formula	symmetry	theory	largest principal Born effective charge of Ti [e]
triclinic O11Ti6	P1	derived from Berry phases for the Born charges (r2SCAN+U)	8.97